Simulation summary

[r2SCAN ΔSCF on r2SCAN+rVV10 geometries] hydroxyl-covered monoclinic ZrO2(-111) with a bridging OH density of 4.5 × 10¹⁴ cm⁻², O atom (bonded to C, and to Zr of the surface) of intact adsorbed tBuCOOH, surface concentration Γ = 0.75 nm⁻² (remark: its lab check passed, but had no case like this; at best metastable, as a reacted form is lower): binding energy Eb of the oxygen 1s level with respect to the vacuum level of the surface without adsorbates (calibrated to one measured line) = 537.14 eV, ΔEB(O 1s) relative to the substrate line = 2.48 eV, ΔBE_initial(O 1s) vs. substrate peak = 1.16 eV, O 1s final-state shift vs. the substrate line = 1.32 eV
[HSE06 ΔSCF on r2SCAN+rVV10 geometries] siloxane-bridged bare (0001) termination of α-quartz SiO2, surface O atom (bonded to 2 Si, and to Al of the adsorbate; 0.2 Å above the adsorbate-free surface's top heavy atom) beside intact adsorbed AlCl3, surface concentration Γ = 0.70 nm⁻² (remark: its lab check passed, but had no case like this): binding energy Eb of the oxygen 1s level with respect to the vacuum level of the surface without adsorbates (calibrated to one measured line) = 539.55 eV, ΔEB(O 1s) relative to the substrate line = 1.25 eV
[r2SCAN ΔSCF on r2SCAN+rVV10 geometries] fluorinated m-HfO2(-111) slab with 18.3 F atoms per nm² of surface, O atom (bonded to O, and to Hf of the surface) of intact adsorbed O3, surface concentration Γ = 0.76 nm⁻² (remark: its lab check passed, but had no case like this; the surface is metastable, as it has a lower form; less sure, as electrons probably drifted into a level that the hole pulls down): binding energy Eb of the oxygen 1s level with respect to the vacuum level of the surface without adsorbates (calibrated to one measured line) = 540.24 eV, ΔEB(O 1s) relative to the substrate line = 2.40 eV, O 1s final-state shift vs. the substrate line = -0.38 eV
[PBEsol ΔSCF on r2SCAN+rVV10 geometries] hydroxyl-terminated wurtzite ZnO(0001) with bridging OH at a surface density of 5.6 nm⁻², surface O atom (bonded to Zn, and to Ti of the adsorbate; 0.6 Å above the adsorbate-free surface's top heavy atom) beside the adsorbed product of the step O-H* + Ti(OiPr)4 → O-Ti(OiPr)3* + iPrOH, surface concentration Γ = 0.92 nm⁻² (remark: its lab check passed, but had no case like this; the slab has an unscreened polarization field; the slab's own field lowers the top's lines by roughly 0.2 eV against the substrate's; the product may have lower forms): binding energy Eb of the oxygen 1s level with respect to the vacuum level of the surface without adsorbates (calibrated to one measured line) = 532.79 eV, ΔEB(O 1s) relative to the substrate line = -0.73 eV
[r2SCAN ΔSCF on r2SCAN+rVV10 geometries] hydroxyl-covered α-Al2O3(1-102) bearing 4.1 bridging and 4.1 terminal OH per nm², surface O atom (bonded to 2 H and Al; accepting an H bond from O, donating an H bond to O; 0.1 Å above the adsorbate-free surface's top heavy atom) beside reacted HCl (split into Cl (on Al) and H (on O)), surface concentration Γ = 0.82 nm⁻² (remark: its lab check passed, but had no case like this; other products may be lower): binding energy Eb of the oxygen 1s level with respect to the vacuum level of the surface without adsorbates (calibrated to one measured line) = 539.00 eV, ΔEB(O 1s) relative to the substrate line = 3.18 eV, ΔBE_initial(O 1s) vs. substrate peak = 1.96 eV, O 1s final-state shift vs. the substrate line = 1.22 eV